{"compound": "Lu-doped antipolar orthorhombic Pbca HfO2 with 6.25% Lu on the cation sites and 1.56% charge-compensating O vacancies on the O sites", "system": "coherent with the (111) plane of the polar phase at -2% biaxial strain, in its own most stable orientation, one SQS supercell (Hf30Lu2O63)", "method": "r²SCAN+rVV10", "effective coordination number of Lu": 6.4, "mean bond length of Lu [Å]": 2.195, "effective coordination number of Hf": 6.7, "mean bond length of Hf [Å]": 2.117, "effective coordination number of O": 3.4, "mean bond length of O [Å]": 2.119}